Calculated properties

silver lanthanum tungstate (LaAgW$_{2}$O$_{8}$) (C2/m, no. 12) by DFT (PBEsol) -> ΔE$_{f}$ -2.31 eV per atom
Hg$_{6}$ZnSeTe$_{6}$ (R3m, no. 160), (0001) biaxial strain, ε = +2% by PET-OMAD-S (machine-learned potential) -> strain energy 5.895 meV/atom, ⟨σ$_{∥}$⟩ (tension positive) 1.391 GPa
Na$_{5}$LiS$_{6}$ (Amm2, no. 38), (010) biaxial strain, ε = +1.6% by DFT (PBEsol) -> electron effective mass m* 0.35 mₑ
CrNiSTe (P3m1, no. 156) by SevenNet-l3i5 (machine-learned potential) (remark: doubtful: it relaxed to a cell whose proportions differ from the given one's by over 8%) -> frequency of the lowest Γ-point optical mode (negative values denote imaginary frequencies) -47.78 cm⁻¹